Simulation summary

Within rev-vdW-DF2, GeSb2S4 (space group R-3m, #166) is found to have a ΔEf of -0.14 eV per atom.

Within HSEsol, ZnSn3O4 (space group I4mm) (+2% uniaxial strain along [001], other dimensions held) is found to have a computed band-gap energy of 1.93 eV.

Within WC, La2FeCoSi2 (space group P-4m2) (-2.25% biaxial strain in the (001) plane) (remark: doubtful: the average over energy may be far from the value at the Fermi level itself, and can even change the other way) is found to have an electronic density of states near the Fermi level (within about 0.2 eV) of 0.504 states/eV per atom.

Within AM05, Sr3ReH7 (space group P63/mmc) is found to have an electron effective mass of 0.92 mₑ.

Within DFT-PBEsol, Pd4Co2Si3 (space group Amm2, #38) (spins ferromagnetic) is found to have an electronic density of states near the Fermi level (within about 0.2 eV) of 0.607 states/eV per atom, a spin polarization near the Fermi level of -19.38 % and a largest single-site spin moment (m_max) of 0.362 Bohr magnetons.

HfTiO4 (space group Pmn21) (+2.25% biaxial strain in the (001) plane) was studied in PET-OMAD-S (machine-learned potential), where its strain-induced change in total energy equals 6.092 meV per atom and its mean biaxial stress (tension positive) equals 2.371 GPa.

Li2TaNbO6 (space group R-3, #148) was studied in SevenNet-l3i5 (machine-learned potential), where its elastic modulus C44 equals 95.79 GPa, its Poisson's ratio νH in the Hill approximation equals 0.244, its speed of sound (longitudinal, polycrystalline) equals 6.593 km s⁻¹, its vt (polycrystal) equals 3.838 km s⁻¹ and its Debye temperature from elastic constants equals 569.3 K.

Within EAM (force field), Ni2Cu5 (space group C2/m, #12) (+3.6% biaxial strain in the (001) plane, other dimensions held) is found to have a strain-induced change in total energy of 25.39 meV per atom and a mean biaxial stress (tension positive) of 8.732 GPa.

Fe14CoNi (space group Cmmm, #65) was studied in DFT-PBE, where its magnetic moment per atom equals 2.30 μ_B/atom.

Within DFT-PBEsol, MgHgF3 (space group Pm-3m, #221) is found to have a computed band-gap energy of 0.00 eV.

Within DFT-PBEsol, ThV2H2 (space group P6/mmm, #191) is found to have a lowest zone-centre optic mode frequency (negative when imaginary) of 142.3 cm^-1.

ScGe2SbTe5 (space group P3m1, #156) (-0.75% biaxial strain in the (0001) plane) was studied in DFT (r2SCAN), where its directional harmonic mean hole mass ⟨1/mh*⟩⁻¹ equals 0.081 mₑ.

Ga4Al4As7Sb (space group Pm, #6) was studied in GFN1-xTB (tight binding), where its volume per atom equals 23.4 Å³/atom.

Within DFT (r2SCAN), calcium sulfate (space group F-43m, #216) (+2% uniaxial strain along [111], other dimensions held) is found to have an electron effective mass of 0.71 mₑ.

Within DFT-PBEsol, CaCdSnH2 (space group P3m1) is found to have an elastic modulus C44 of 24.72 GPa.

YIn2GaO6 (space group R3, #146) was studied in SevenNet-0 (machine-learned potential) (remark: without LO-TO splitting), where its highest Γ-point phonon frequency equals 580 cm^-1.

Within hybrid DFT (HSE06), Ga3Al2As4Sb (space group R3m) is found to have a computed min. direct gap of 0.634 eV.

Within SevenNet-0 (machine-learned potential), BaSrHf2O6 (space group P4/mmm, #123) (at 6 GPa) is found to have a volume per atom of 14.0 Å³/atom.

NbSnPtS6 (space group Cm) (-2.4% biaxial strain in the (010) plane) was studied in vdW-DF-cx, where its computed band-gap energy equals 0.00 eV.

4H-germanium (space group P6_3/mmc, #194) was studied in r²SCAN+rVV10, where its computed min. direct gap equals 0.249 eV.

In3AlSb3As (space group R3m, #160) was studied in DFT-PBE, where its volume per atom equals 33.0 Å³/atom.

Within DFT-PBEsol, TiZrN2 (space group P4/mmm, #123) is found to have a bulk elastic modulus of 276 GPa.

Within PET-OMat-S (machine-learned potential), SnHf6Ge7 (space group C2/m, #12) (remark: doubtful: it relaxed to a cell whose proportions differ from the given one's by over 8%) is found to have a ΔEf of -0.31 eV per atom.

Within DFT (LDA), CdCl2 (space group R-3m) (-0.75% uniaxial strain along [1-100]) is found to have a strain-induced change in total energy of 0.199 meV per atom and a uniaxial stress (+ tensile, − compressive) of -0.371 GPa.